Computed values

At the CCSD(T)//ωB97X-D3(BJ) level, the gas-phase dissociation GaH(OEt) → GaH + OEt (remark: not checked against measurements; a structure keeps a stray imaginary mode) shows a 0 K bond dissociation energy of 2.36 eV.
At the B2GP-PLYP-D3(BJ)//ωB97X-D3(BJ) level, the gas-phase dissociation AlMe(NEt2) → Al(NEt2) + CH3 (remark: not checked against measurements) shows a 0 K bond dissociation energy of 1.65 eV.
According to PBE0-D3(BJ)//ωB97X-D3(BJ), the gas-phase dissociation RuI2(CO)3 → RuI(CO)3 + I (remark: not checked against measurements) has a 0 K bond dissociation energy of 2.02 eV.
According to ωB97M-V//ωB97X-D3(BJ), the gas-phase dissociation Ni(acac) → Ni + acac (acac: acetylacetonato) (remark: not checked against measurements) has a 0 K bond dissociation energy of 4.04 eV.
At the B2GP-PLYP-D3(BJ)//ωB97X-D3(BJ) level, the reaction Nb(O)H3(g) → Nb(O)H2(g) + H(g) (remark: not checked against measurements) shows a 0 K bond dissociation energy of 2.88 eV.
At the r2SCAN-D4//ωB97X-D3(BJ) level, the gas-phase dissociation BMe2(AsH3) → BMe(AsH3) + CH3 (remark: not checked against measurements; a ground state's spin is unsure; the neutral has a lower form) shows a 0 K bond dissociation energy of 3.80 eV.
At the r2SCAN-D4//ωB97X-D3(BJ) level, the gas-phase dissociation MoO(OMe) → Mo(OMe) + O (remark: not checked against measurements) shows a 0 K bond dissociation energy of 6.78 eV.
According to r2SCAN-D4//ωB97X-D3(BJ), the gas-phase dissociation HfCp(NH2)2 → HfCp(NH2) + NH2 (remark: not checked against measurements) has a 0 K bond dissociation energy of 4.44 eV.
According to r2SCAN-D4//ωB97X-D3(BJ), cleavage of the InH–NH$_2$ bond in gas-phase InH(NH$_2$) (remark: not checked against measurements) has a 0 K bond dissociation energy of 1.70 eV.
According to B2GP-PLYP-D3(BJ)//ωB97X-D3(BJ), the gas-phase dissociation Hacac → CH3C(O)CHC(CH2)OH + H (parent molecule: acetylacetone (enol)) (remark: not checked against measurements) has a 0 K bond dissociation energy of 3.86 eV.
According to ωB97M-V//ωB97X-D3(BJ), cleavage of the HfF$_3$–NH$_2$ bond in gas-phase HfF$_3$(NH$_2$) (remark: not checked against measurements) has a 0 K bond dissociation energy of 4.67 eV.
At the PBE0-D3(BJ)//ωB97X-D3(BJ) level, the gas-phase dissociation SbH2(NH2) → SbH2 + NH2 (remark: not checked against measurements) shows a 0 K bond dissociation energy of 2.48 eV.
According to ωB97M-V//ωB97X-D3(BJ), gas-phase TaCl$_3$(NH$_2$) fragmenting into TaCl$_2$(NH$_2$) and atomic chlorine (remark: not checked against measurements; a ground state's spin is unsure; spin-contaminated) has a 0 K bond dissociation energy of 4.41 eV.
At the CCSD(T)//ωB97X-D3(BJ) level, the reaction ZnCl(g) → Zn(g) + Cl(g) (remark: not checked against measurements) shows a 0 K bond dissociation energy of 2.11 eV.
At the B2GP-PLYP-D3(BJ)//ωB97X-D3(BJ) level, cleavage of the Bi(NH$_2$)–NH$_2$ bond in gas-phase Bi(NH$_2$)$_2$ (remark: not checked against measurements) shows a 0 K bond dissociation energy of 1.94 eV.
At the ωB97M-V//ωB97X-D3(BJ) level, the gas-phase dissociation Hthd → (CH3)3CC(OH)CHCO + tBu (parent molecule: 2,2,6,6-tetramethyl-3,5-heptanedione (enol)) (remark: not checked against measurements) shows a 0 K bond dissociation energy of 3.58 eV.
According to CCSD(T)//ωB97X-D3(BJ), the gas-phase dissociation Ir(CO)(PH3) → Ir(PH3) + CO (remark: not checked against measurements) has a 0 K bond dissociation energy of 2.29 eV.
At the CCSD(T)//ωB97X-D3(BJ) level, the gas-phase dissociation AlH(SMe) → AlH + SMe (remark: not checked against measurements) shows a 0 K bond dissociation energy of 2.36 eV.
At the ωB97M-V//ωB97X-D3(BJ) level, the gas-phase dissociation B(CH2Ph)Cl2 → B(CH2Ph)Cl + Cl (remark: not checked against measurements) shows a 0 K bond dissociation energy of 5.30 eV.
At the PBE0-D3(BJ)//ωB97X-D3(BJ) level, the gas-phase dissociation HfF(NMe2) → HfF + NMe2 (remark: not checked against measurements) shows a 0 K bond dissociation energy of 3.82 eV.
At the r2SCAN-D4//ωB97X-D3(BJ) level, cleavage of the GeH$_3$–NCO bond in gas-phase GeH$_3$(NCO) (remark: not checked against measurements) shows a 0 K bond dissociation energy of 3.99 eV.
At the ωB97M-V//ωB97X-D3(BJ) level, the gas-phase dissociation Mo(NtBu)2(OH) → Mo(NtBu)(OH) + NtBu (remark: not checked against measurements) shows a 0 K bond dissociation energy of 4.35 eV.
At the B2GP-PLYP-D3(BJ)//ωB97X-D3(BJ) level, cleavage of the HfO–OH bond in gas-phase HfO(OH) (remark: not checked against measurements) shows a 0 K bond dissociation energy of 4.69 eV.
At the CCSD(T)//ωB97X-D3(BJ) level, the gas-phase dissociation NHiPr → (CH3)2CNH + H (parent molecule: isopropylaminyl radical) (remark: not checked against measurements) shows a 0 K bond dissociation energy of 0.96 eV.
At the PBE0-D3(BJ)//ωB97X-D3(BJ) level, the gas-phase dissociation MgCp(NCO) → Mg(NCO) + Cp (remark: not checked against measurements) shows a 0 K bond dissociation energy of 3.48 eV.
At the B2GP-PLYP-D3(BJ)//ωB97X-D3(BJ) level, the gas-phase dissociation Ge(O)Me2 → GeMe2 + O (remark: not checked against measurements; a structure keeps a stray imaginary mode) shows a 0 K bond dissociation energy of 4.83 eV.
According to ωB97M-V//ωB97X-D3(BJ), the gas-phase dissociation Al(tBu)Cl2 → Al(tBu)Cl + Cl (remark: not checked against measurements) has a 0 K bond dissociation energy of 5.11 eV.
According to CCSD(T)//ωB97X-D3(BJ), the gas-phase dissociation CF3CF=CH2 → CF3CCH2 + F (parent molecule: 2,3,3,3-tetrafluoropropene) (remark: not checked against measurements) has a 0 K bond dissociation energy of 5.25 eV.
At the B2GP-PLYP-D3(BJ)//ωB97X-D3(BJ) level, the gas-phase dissociation SnH3Br → SnH2Br + H (remark: not checked against measurements) shows a 0 K bond dissociation energy of 3.04 eV.
At the CCSD(T)//ωB97X-D3(BJ) level, the gas-phase dissociation BMe(NMe2) → B(NMe2) + CH3 (remark: not checked against measurements) shows a 0 K bond dissociation energy of 2.80 eV.
At the r2SCAN-D4//ωB97X-D3(BJ) level, the gas-phase dissociation TeH(SiMe3) → TeH + SiMe3 (remark: not checked against measurements) shows a 0 K bond dissociation energy of 2.78 eV.
According to B2GP-PLYP-D3(BJ)//ωB97X-D3(BJ), gas-phase WOCl$_4$(OH$_2$) fragmenting into WCl$_4$(OH$_2$) and atomic oxygen (remark: not checked against measurements) has a 0 K bond dissociation energy of 6.32 eV.